Calculated properties

MoCuAl₂ [P4/mmm, no. 123], (100) in-plane biaxial strain of +2.4%, no out-of-plane cell relaxation / DFT-PBEsol / electronic density of states near the Fermi level (within about 0.2 eV): 0.695 states/eV per atom / mean Fermi speed: 3.086 10⁵ m/s / total energy per atom referenced to zero strain: 16.35 meV atom⁻¹ / avg. in-plane stress (+ = tension): 7.575 GPa